Simulation summary

r2SCAN predicts that P_Cu at the (111) intrinsic stacking fault in Cu (space group Fm-3m) (remark: not checked against measurements) has a segregation energy (on the site nearest the fault plane, negative if bound) of -0.138 eV.
HSE06 on r2SCAN geometries (VASP) predicts that Al on Si's site at the single Shockley stacking fault (3,1) on (0001) in SiC (space group P63mc) (4H polytype, Zhdanov numbers counted towards the Si face, charge -1) (remark: not checked against measurements; uncertain by about 0.005 eV from the potential step across the fault) has a segregation energy (on the site nearest the fault plane, negative if bound, from the bulk's hexagonal site, from the side of the polar fault on which the guest's energy is lower) of 0.012 eV and a segregation energy (on the lowest site near the fault, negative if bound, from the bulk's hexagonal site, from the side of the polar fault on which the guest's energy is lower) of -0.067 eV.
HSE06 on r2SCAN geometries (VASP) predicts that Te_Sb at the (111) intrinsic stacking fault in In1 Sb1 (space group F-43m) (charge +1) (remark: not checked against measurements; uncertain by about 0.005 eV from the potential step across the fault) has a segregation energy (on the site nearest the fault plane, negative if bound, from the side of the polar fault on which the guest's energy is lower) of -0.020 eV.
BEEF-vdW on rescaled rev-vdW-DF2 geometries predicts that one Ru atom filling a single Si vacancy 0.6 Å beneath the Co/Si-terminated (100) facet of CoSi (remark: the same calculation in rev-vdW-DF2 missed its lab check on pure metals) has a segregation energy (from the like site 4.4 Å deep, negative if this site is favored) of -0.71 eV.
PBEsol on r2SCAN geometries predicts that Mo_Rh at the (111) intrinsic stacking fault in Rh (space group Fm-3m) (remark: not checked against measurements) has a segregation energy (on the site nearest the fault plane, negative if bound) of -0.165 eV.
r2SCAN gives Ga_Re at the (0001) I2 stacking fault in Re (space group P63/mmc) (remark: not checked against measurements; the reference site may not be converged) a segregation energy (on the site nearest the fault plane, negative if bound) of 0.177 eV and a segregation energy (on the lowest site near the fault, negative if bound) of -0.002 eV.
r2SCAN predicts that substitutional Fe on the Zn site at the (10-10) IDB* in O1 Zn1 (space group P63mc) (charge +1) (remark: not checked against measurements) has a segregation energy (on the site nearest the fault plane, negative if bound) of 0.034 eV and a segregation energy (on the lowest site near the fault, negative if bound) of -0.081 eV.
RPBE on r2SCAN geometries gives Mo on Ru's site at the I1 stacking fault on (0001) in Ru (space group P63/mmc) (remark: not checked against measurements; the reference site may not be converged) a segregation energy (on the site nearest the fault plane, negative if bound) of -0.023 eV.
r2SCAN gives nitrogen on an arsenic site at an antiphase domain boundary lying on (110) in As1 In1 (space group F-43m) (after sliding sideways from the ideal structure, charge 0) (remark: not checked against measurements; the reference site may not be converged) a segregation energy (on the site nearest the fault plane, negative if bound) of 0.253 eV and a segregation energy (on the lowest site near the fault, negative if bound) of -0.173 eV.
r2SCAN predicts that Sn on Ga's site at the I2 stacking fault on (0001) in GaN (space group P63mc) (charge +1) (remark: not checked against measurements) has a segregation energy (on the site nearest the fault plane, negative if bound, from the side of the polar fault on which the guest's energy is lower) of 0.112 eV and a segregation energy (on the lowest site near the fault, negative if bound, from the side of the polar fault on which the guest's energy is lower) of 0.001 eV.
PBEsol on rescaled r2SCAN geometries (VASP) predicts that S_As at the (111) intrinsic stacking fault in As1 Ga1 (space group F-43m) (charge +1) (remark: not checked against measurements; uncertain by about 0.005 eV from the potential step across the fault) has a segregation energy (on the site nearest the fault plane, negative if bound, from the side of the polar fault on which the guest's energy is lower) of -0.020 eV.
HSE06 on r2SCAN geometries predicts that substitutional Y on the Al site at the (10-10) IDB* in Al1 N1 (space group P63mc) (charge 0) (remark: not checked against measurements) has a segregation energy (on the site nearest the fault plane, negative if bound) of -0.066 eV.
r2SCAN+rVV10 on rescaled rev-vdW-DF2 geometries gives the Si-terminated CoSi2(111) surface with one Si atom at 1.5 Å depth replaced by B (remark: the same calculation in rev-vdW-DF2 missed its lab check on pure metals; the thin clean slab is slightly more stable with its upper planes slid; reference state: a whole plane shifted sideways, so it may depend on the slab's size) a segregation energy (from the like site 6.1 Å deep, negative if this site is favored) of -0.14 eV.
PBEsol on r2SCAN geometries gives Ge on Ta's site at the top of the slip by 1/2[1-11] on (110) in Ta (space group Im-3m) (remark: not checked against measurements) a segregation energy (on the site nearest the fault plane, negative if bound) of -0.286 eV.
PBEsol on r2SCAN geometries predicts that oxygen interstitial at an intrinsic-type stacking fault with (111) fault plane in Ir (space group Fm-3m) (remark: not checked against measurements) has a segregation energy (on the lowest site in the fault, negative if bound) of -0.047 eV.
PBEsol on r2SCAN geometries predicts that Be_Cd at the (111) intrinsic stacking fault in Cd1 Te1 (space group F-43m) (charge 0) (remark: not checked against measurements) has a segregation energy (on the site nearest the fault plane, negative if bound) of 0.018 eV and a segregation energy (on the lowest site near the fault, negative if bound) of 0.000 eV.
HSE06 on r2SCAN geometries (VASP) predicts that Se_Si at the (111) intrinsic stacking fault in Si (space group Fd-3m) (charge 0) (remark: not checked against measurements) has a segregation energy (on the site nearest the fault plane, negative if bound) of -0.181 eV.
r2SCAN gives Ca on In's site at the inversion domain boundary of the type IDB* on (10-10) in InN (space group P63mc) (charge -1) (remark: not checked against measurements) a segregation energy (on the site nearest the fault plane, negative if bound) of -0.096 eV.
PBEsol on rescaled r2SCAN geometries (VASP) gives Sn_Au at the (111) intrinsic stacking fault in Au (space group Fm-3m) (remark: not checked against measurements) a segregation energy (on the site nearest the fault plane, negative if bound) of -0.121 eV.
r2SCAN gives substitutional Sb solute on the Ga site at a coherent (111) twin boundary in Ga1 Sb1 (space group F-43m) (a rotation twin, charge 0) (remark: not checked against measurements) a segregation energy (on the site nearest the fault plane, negative if bound) of -0.076 eV, a segregation energy (on the lowest site near the fault, negative if bound) of -0.154 eV and a change in the fault energy per 1% of sites (estimated for a dilute random solution) of -1.6 mJ/m².
r2SCAN gives Cu on Al's site at the antiphase boundary on (110) in RuAl (space group Pm-3m) (with a shift of 1/2[1-11], after sliding sideways from the ideal structure) (remark: not checked against measurements) a segregation energy (on the site nearest the fault plane, negative if bound) of -0.359 eV.
r2SCAN gives Pd on Ti's site at the stacking fault on (001) in TiSi2 (space group Fddd) (with a shift of 1/4[110], axes b < a < c) (remark: not checked against measurements) a segregation energy (on the site nearest the fault plane, negative if bound) of -0.228 eV.
RPBE on r2SCAN geometries predicts that substitutional Bi solute on the Pt site at a coherent (111) twin boundary in Pt (space group Fm-3m) (remark: not checked against measurements) has a segregation energy (on the site nearest the fault plane, negative if bound) of -0.164 eV.
PBEsol on r2SCAN geometries gives Sn_B at the (111) intrinsic stacking fault in B1 N1 (space group F-43m) (charge +1) (remark: not checked against measurements) a segregation energy (on the site nearest the fault plane, negative if bound, from the side of the polar fault on which the guest's energy is lower) of -0.458 eV.
RPBE on rescaled rev-vdW-DF2 geometries gives Hf in place of one Si atom in the top plane of the Si-terminated MnP-type RhSi(011) surface (axes b < a < c) (remark: the same calculation in rev-vdW-DF2 missed its lab check on pure metals; reference state: a whole plane shifted sideways, so it may depend on the slab's size) a segregation energy (from the like site 4.2 Å deep, negative if this site is favored) of -0.65 eV.
r2SCAN+rVV10 on rescaled rev-vdW-DF2 geometries predicts that B in place of one Ti atom 0.2 Å below the TiN(100) surface (B relaxes off the site) (remark: the same calculation in rev-vdW-DF2 missed its lab check on pure metals; run without spin, though it may be magnetic; reference state: run without spin, though it may be magnetic) has a segregation energy (from the like site 4.2 Å deep, negative if this site is favored) of -0.37 eV.
BEEF-vdW on rescaled rev-vdW-DF2 geometries predicts that the Sb_Ni substitutional defect in the first atomic layer of the Ni-terminated δ-Ni2Si(100) surface (axes b < a < c) (remark: the same calculation in rev-vdW-DF2 missed its lab check on pure metals; reference state: run without spin, though it may be magnetic) has a segregation energy (from the like site 4.4 Å deep, negative if this site is favored) of -4.10 eV.
PBEsol on r2SCAN geometries predicts that Ge on Si's site at the stacking fault on (110) in WSi2 (space group I4/mmm) (with a shift of 1/4[1-11]) (remark: not checked against measurements) has a segregation energy (on the site nearest the fault plane, negative if bound) of 0.045 eV and a segregation energy (on the lowest site near the fault, negative if bound) of -0.002 eV.
rev-vdW-DF2 gives Pt_Si in IrSi(011) (Si-terminated, top-plane site) (axes b < a < c) (remark: this method missed its lab check on pure metals; reference state: a whole plane shifted sideways, so it may depend on the slab's size) a segregation energy (from the like site 4.5 Å deep, negative if this site is favored) of -0.91 eV.
r2SCAN (VASP) gives Sn_P at the (111) intrinsic stacking fault in Al1 P1 (space group F-43m) (charge -1) (remark: not checked against measurements; uncertain by about 0.005 eV from the potential step across the fault) a segregation energy (on the site nearest the fault plane, negative if bound, from the side of the polar fault on which the guest's energy is lower) of -0.016 eV and a segregation energy (on the lowest site near the fault, negative if bound, from the side of the polar fault on which the guest's energy is lower) of -0.017 eV.
PBEsol on r2SCAN geometries gives Sc on W's site at the coherent twin boundary on (112) in W (space group Im-3m) (remark: not checked against measurements) a segregation energy (on the site nearest the fault plane, negative if bound) of 0.031 eV.
r2SCAN (VASP) gives substitutional Sb solute on the Ge site at a coherent (111) twin boundary in Ge (space group Fd-3m) (charge 0, with its carrier, as in a heavily doped crystal) (remark: not checked against measurements) a segregation energy (on the site nearest the fault plane, negative if bound) of -0.057 eV.